When Ni6Al2B [Fm-3m, no. 225] is calculated with PBEsol, Reuss's bound at 300 K, the Reuss bulk modulus at 300 K by PBEsol is 196.2 GPa. When NaGaTe2 [I4/mcm, no. 140] is calculated with PBEsol, Reuss's bound at 300 K, the Reuss bulk modulus at 300 K by PBEsol is 21.9 GPa.